{"compound": "La3ZnO", "space_group": "Imma", "method": "r2SCAN+rVV10", "shear modulus [GPa]": 25.0, "Young's modulus [GPa]": 66.9, "Poisson ratio": 0.34, "density [g/cm³]": 6.66, "hydrostatic bulk modulus [GPa]": 68.0, "universal anisotropy index": 0.26}
{"compound": "Rh5Zn2GaB2", "space_group": "P4/mbm", "method": "DFT (r2SCAN)", "volume [Å³/atom]": 12.3}
{"compound": "NiAgLi2Cl6", "space_group": "P1", "method": "r2SCAN+U", "electrons per atom (filled shells, Ag 4d)": 9.5, "band centre from the valence band top (filled shells, Ag 4d) [eV]": -2.98, "electrons per atom (filled shells, Ni 3d)": 8.3, "band centre from the valence band top (filled shells, Ni 3d) [eV]": -3.33, "electrons per atom (filled shells, Cl 3p)": 5.6, "band centre from the valence band top (filled shells, Cl 3p) [eV]": -2.05}
{"compound": "U2Y4O11", "space_group": "C2", "method": "r2SCAN+U", "electron density of states mass [m_e]": 11, "effective density of conduction states at 300 K [per cm³]": 8.7e+20, "distance to the next conduction band of its spin [eV]": 0.06, "distance to the conduction bottom of the other spin [eV]": 0.48, "hole mass [m_e]": 17, "hole density of states mass [m_e]": 7.4}
{"compound": "Co21In2B6", "space_group": "Fm-3m", "method": "DFT (r2SCAN)", "states at the Fermi level [per eV per atom]": 0.85}
{"compound": "MnGa2Se4", "space_group": "I-4", "method": "DFT (r2SCAN)", "net magnetic moment [μB/atom]": 0.00}
{"compound": "Ni2GdGeSi", "space_group": "I4mm", "method": "DFT (r2SCAN)", "plasma frequency [eV]": 4.49, "rms Fermi velocity [×10⁵ m/s]": 4.24, "resistivity times mean free path [×10⁻¹⁶ Ω m²]": 11.6, "lowest plasma frequency [eV]": 4.28, "highest plasma frequency [eV]": 4.87, "resistivity times mean free path along best axis [×10⁻¹⁶ Ω m²]": 10.9}
{"compound": "Ta3V3Pt2", "space_group": "Pmm2", "method": "DFT (r2SCAN)", "resistivity times mean free path along worst axis [×10⁻¹⁶ Ω m²]": 25.3, "spin polarisation of current [%]": -9}
{"compound": "AlPtRh2", "space_group": "Cmmm", "method": "DFT (r2SCAN)", "reflectance (450 nm) [%]": 58, "reflectance (550 nm) [%]": 66, "reflectance (633 nm) [%]": 69, "reflectance (650 nm) [%]": 70}
{"compound": "RbBe2BO3F2", "space_group": "R32", "method": "DFT (r2SCAN)", "elastic constant (C11) [GPa]": 225, "elastic constant (C12) [GPa]": 62.5, "elastic constant (C13) [GPa]": 22.5, "elastic constant (C33) [GPa]": 35.0, "elastic constant (C44) [GPa]": 21.7, "elastic constant (C14) [GPa]": 9.2}
{"compound": "C6H8Cl2N4S2", "space_group": "P2_1/c", "method": "r2SCAN+rVV10", "electrons per atom (filled shells, C 2p)": 2.5, "band centre from the valence band top (filled shells, C 2p) [eV]": -6.40, "electrons per atom (filled shells, H 1s)": 0.5, "band centre from the valence band top (filled shells, H 1s) [eV]": -8.46, "electrons per atom (filled shells, N 2p)": 3.8, "band centre from the valence band top (filled shells, N 2p) [eV]": -7.01}
{"compound": "PtSe", "space_group": "R-3m", "method": "r2SCAN+rVV10", "resistivity times mean free path along worst axis [×10⁻¹⁶ Ω m²]": 16.1}